Computed values

compound & symmetry & system & method & result \\
\hline
Al$_{2}$Co$_{3}$Mn & #123 & - & LDA & density of states within about 0.4 eV of the Fermi level 0.705 states/eV per atom; spin polarisation near the Fermi level 51.28 %; largest spin moment on one atom 2.656 μB \\
InAuPd$_{4}$ & #12 & at 3 GPa & r2SCAN+SOC & volume 15.7 Å³/atom \\
BaRh3Ge2 & P6/mmm & - & SevenNet-0 (machine-learned potential) & shear modulus (Hill average) 41.42 GPa; Young's modulus (Hill average) 111.8 GPa; elastic constant C11 156.5 GPa; elastic constant C12 83.77 GPa; elastic constant C13 117.0 GPa; elastic constant C33 206.8 GPa \\
Ta2Ti2GeSi & P4mm & - & HISS+SOC & volume 15.6 Å³/atom \\